non-crystalline SiO2 with 4.1 surface OH groups per square nanometer, reaction [C5H9O2]* + Hf(NMe2)4 → NMe2* + [C5H9O2]Hf(NMe2)3 (Hf(NMe2)4 = tetrakis(dimethylamido)hafnium) at a full inhibitor layer of pivalic acid (bound by tBuCOOH + OH* → C5H9O2* + H2O; 2.8 per nm²), less one molecule per cell,, A = 1.45 nm², P = 10 Pa by transition-state theory on optB88-vdW//r2SCAN+rVV10 (remark: not checked against measurements; an unconfirmed saddle; one patch of a glass that a learned potential made; the slab has a lower form; with estimated vibrations) => base-10 logarithm of the unimolecular rate constant from the adsorbed state in s⁻¹ at 250 °C -3.7